Simulation summary

Calculations on non-polar orthorhombic (Pbcn) HfO2 with Y on 3.12% of the cation sites, Sc on 3.12% of the cation sites and compensating vacancies on 1.56% of the O sites (stress-free, one quasi-random Hf30YScO63 cell) with HSE06 on r2SCAN+rVV10 geometries (remark: not checked against measurements) yield a relative energy (polar Pca2_1 phase = 0) of 22.0 meV per formula unit. Calculations on m-phase ZrO2 (P21/c) containing aluminum at 12.5% and niobium at 12.5% of all cations (stress-free, one quasi-random Zr24Al4Nb4O64 cell) with r2SCAN meta-GGA (remark: not checked against measurements) yield a relative energy (polar Pca2_1 phase = 0) of -48.7 meV per formula unit. Calculations on the monoclinic P21/c phase of ZrO2 with 6.25 cat.% Al, a compensating O-vacancy site fraction of 1.56% and an uncompensated one of 1.56% (stress-free, one quasi-random Zr30Al2O62 cell) with HSE06 on r2SCAN+rVV10 geometries (remark: not checked against measurements) yield a relative energy (polar Pca2_1 phase = 0) of -41.7 meV per formula unit. Calculations on m-phase ZrO2 (P21/c) containing lanthanum at 6.25% and niobium at 6.25% of all cations (stress-free, one quasi-random Zr28La2Nb2O64 cell) with r2SCAN+rVV10 (remark: not checked against measurements) yield a relative energy (polar Pca2_1 phase = 0) of -14.9 meV per formula unit. With r2SCAN meta-GGA, we obtain for tetragonal (P42/nmc) Hf0.5Zr0.5O2 with Ge on 6.25% of the cation sites (stress-free, one quasi-random Hf15Zr15Ge2O64 cell) (remark: the same calculation in r2SCAN+rVV10 missed its lab check) a relative energy (polar Pca2_1 phase = 0) of 5.5 meV per formula unit. Calculations on O-deficient, Ga-doped monoclinic ZrO2 (P21/c), 12.5% of cation sites holding Ga and 3.12% of O sites empty for charge neutrality (stress-free, one quasi-random Zr28Ga4O62 cell) with r2SCAN+rVV10 (remark: not checked against measurements; the polar phase is strongly distorted) yield a relative energy (polar Pca2_1 phase = 0) of -8.9 meV per formula unit. Calculations on tetragonal (P42/nmc) Hf0.5Zr0.5O2 with La on 12.5% of the cation sites and F on 6.25% of the anion sites (stress-free, one quasi-random Hf14Zr14La4O60F4 cell) with DFT-LDA (remark: the same calculation in r2SCAN+rVV10 missed its lab check; the tetragonal cell is distorted, and is tetragonal only on average) yield a relative energy (polar Pca2_1 phase = 0) of 4.1 meV per formula unit. With HSE06 on r2SCAN+rVV10 geometries, we obtain for tetragonal (P42/nmc) Hf0.5Zr0.5O2 with Dy on 12.5% of the cation sites and compensating vacancies on 3.12% of the O sites (stress-free, one quasi-random Hf14Zr14Dy4O62 cell) (remark: the same calculation in r2SCAN+rVV10 missed its lab check; the tetragonal cell is distorted, and is tetragonal only on average; nearer to cubic than to tetragonal) a relative energy (polar Pca2_1 phase = 0) of -17.9 meV per formula unit. Calculations on tetragonal (P42/nmc) ZrO2 with Gd on 6.25% of the cation sites, Si on 3.12% of the cation sites and compensating vacancies on 1.56% of the O sites (stress-free, one quasi-random Zr29Gd2SiO63 cell) with DFT (PBEsol) (remark: the same calculation in r2SCAN+rVV10 missed its lab check) yield a relative energy (polar Pca2_1 phase = 0) of -33.6 meV per formula unit. With r2SCAN meta-GGA, we obtain for charge-compensated Ba-doped tetragonal HfO2 (P42/nmc) with Ba on 3.12% of cation sites and vacancies on 1.56% of O sites (stress-free, one quasi-random Hf31BaO63 cell) (remark: the same calculation in r2SCAN+rVV10 missed its lab check; the tetragonal cell is distorted, and is tetragonal only on average) a relative energy (polar Pca2_1 phase = 0) of 58.3 meV per formula unit. With DFT-LDA, we obtain for Al/Y co-doped ZrO2 (3.12/3.12 cat.%, antipolar o-phase, Pbca) with 1.56% of its O sites vacant for charge balance (stress-free, one quasi-random Zr30AlYO63 cell) (remark: not checked against measurements) a relative energy (polar Pca2_1 phase = 0) of -13.9 meV per formula unit. Calculations on a Pbcn-phase Hf0.5Zr0.5O2 supercell with substitutional doping of 6.25 Gd per 100 cations and 3.12 F per 100 anions (stress-free, one quasi-random Hf15Zr15Gd2O62F2 cell) with r2SCAN+rVV10 (remark: not checked against measurements) yield a relative energy (polar Pca2_1 phase = 0) of 94.7 meV per formula unit.